r2SCAN predicts that Ni₂CrSe₄ [Imma, no. 74] has a shear modulus of elasticity of 33 GPa and a Young's modulus E of 85 GPa. r²SCAN+rVV10 gives In₃SbTe₃ [I4₁32, no. 214] a shear modulus of elasticity of 16 GPa and a Young's modulus E of 43 GPa. r2SCAN gives LuPdIn [P-62m, no. 189] a shear modulus of elasticity of 38 GPa and a Young's modulus E of 102 GPa. r²SCAN+U predicts that MnF₃ [C2/c, no. 15] has a shear modulus of elasticity of 23 GPa and a Young's modulus E of 54 GPa. r2SCAN gives Bi₄ZnO₉ [P2/c, no. 13] a shear modulus of elasticity of 38 GPa and a Young's modulus E of 99 GPa. r2SCAN predicts that Zn2SnSiAs4 [I-4] has a shear modulus of elasticity of 41 GPa and a Young's modulus E of 102 GPa. r2SCAN predicts that Hf3Si2 [P4/mbm] has a shear modulus of elasticity of 105 GPa and a Young's modulus E of 256 GPa. r2SCAN predicts that C1b MnPtSb has a shear modulus of elasticity of 36 GPa and a Young's modulus E of 98 GPa. r2SCAN predicts that Ni₃Zn [Pm-3m, no. 221] has a shear modulus of elasticity of 77 GPa and a Young's modulus E of 203 GPa. r2SCAN gives NaGeBO₄ [I-4, no. 82] a shear modulus of elasticity of 50 GPa and a Young's modulus E of 129 GPa. r2SCAN gives NbAs2 [C2/m] a shear modulus of elasticity of 97 GPa and a Young's modulus E of 235 GPa. r2SCAN predicts that harmunite (CaFe₂O₄) has a shear modulus of elasticity of 92 GPa and a Young's modulus E of 235 GPa. r²SCAN+rVV10 predicts that Ba₂HfS₄ [I4/mmm, no. 139] has a shear modulus of elasticity of 34 GPa and a Young's modulus E of 86 GPa. r2SCAN gives tetragonal WB a shear modulus of elasticity of 221 GPa and a Young's modulus E of 551 GPa. Measurements on WB (β, orthorhombic Bf CrB-type, Cmcm) find a Young's modulus of 608 GPa. r2SCAN predicts that Sc2BiSe [P63/mmc] has a shear modulus of elasticity of 43 GPa and a Young's modulus E of 107 GPa. r²SCAN+rVV10 predicts that BiSb₃Se₆ [P2₁/m, no. 11] has a shear modulus of elasticity of 14 GPa and a Young's modulus E of 37 GPa. r2SCAN predicts that Sc2C [R-3m] has a shear modulus of elasticity of 48.5 GPa and a Young's modulus E of 122 GPa. r²SCAN+rVV10 gives RhGeAs [P21/c] a shear modulus of elasticity of 82 GPa and a Young's modulus E of 208 GPa. r2SCAN gives RbAu₅ [P6/mmm, no. 191] a shear modulus of elasticity of 28 GPa and a Young's modulus E of 76 GPa. r²SCAN+rVV10 predicts that CaB₂C₆ [P6/mmm, no. 191] has a shear modulus of elasticity of 82 GPa and a Young's modulus E of 207 GPa. r2SCAN predicts that Sc₃O₃(BO₃) [Cm, no. 8] has a shear modulus of elasticity of 64 GPa and a Young's modulus E of 167 GPa. r2SCAN predicts that HfTi₃ [P6₃/mmc, no. 194] has a shear modulus of elasticity of 53 GPa and a Young's modulus E of 138 GPa. r2SCAN predicts that Zr2Te3 [C2/m] has a shear modulus of elasticity of 33 GPa and a Young's modulus E of 81 GPa. r2SCAN predicts that AcAsO [Cmcm, no. 63] has a shear modulus of elasticity of 38 GPa and a Young's modulus E of 96 GPa.